{"formula": "BaSe2", "sg": "C2/c", "xc": "DFT-r2SCAN", "calculated density [g/cm3]": 4.84, "energy above the convex hull of competing phases [meV/atom]": -5, "cohesive energy per atom [eV atom⁻¹]": 3.99, "measured": "density = 4.94 g/cm³ (ThC2 type, X-ray diffraction)"}
{"formula": "CaSc3O5", "sg": "Cmcm", "xc": "DFT-PBE", "magnetic moment [Bohr magnetons per atom]": 0.00}
{"formula": "KCr2F6", "sg": "Fdd2", "xc": "r2SCAN+U", "ΔEf [eV atom⁻¹]": -2.94}
{"formula": "PrPd8B", "sg": "Cmmm", "xc": "r2SCAN+rVV10", "remark": "4f moments left out", "magnetic moment [Bohr magnetons per atom]": 0.00}
{"formula": "BeZr6Cl12", "sg": "R-3", "xc": "r2SCAN+rVV10", "ΔEf [eV atom⁻¹]": -1.96}
{"formula": "NbNi4Ga3", "sg": "P4/mmm", "xc": "DFT-PBE", "V/N [Å³/atom]": 13.0}
{"formula": "MnFe2O3", "sg": "P-4m2", "xc": "r2SCAN+U", "calculated density [g/cm3]": 4.75}
{"formula": "Ba2Cu2O5", "sg": "Pmmm", "xc": "DFT-r2SCAN", "remark": "the magnetic order is undecided", "largest atom-resolved magnetic moment [Bohr magnetons]": 0.17, "magnetisation μ0M [T]": 0.06, "magnitude of the spin polarization at the Fermi level [%]": 58, "lowest energy among non-FM spin configurations, referenced to FM [meV per magnetic atom]": 2.9}